Calculated properties

| Compound | Case | Theory | Y 5s character of the excess-electron orbital in the relaxed anion [%] | Y 4d character of the excess-electron orbital in the relaxed anion [%] | Weight of the relaxed anion's excess-electron orbital outside the span of the occupied free-atom shells [%] | RMS orbital radius of the additional electron in the relaxed negative ion [Å] |
|---|---|---|---|---|---|---|
| gaseous YCl2(NHtBu) | name: (tert-butylamido)dichloroyttrium | ωB97M-V//ωB97X-D3(BJ) | 45 | 28 | 22 | 2.3 |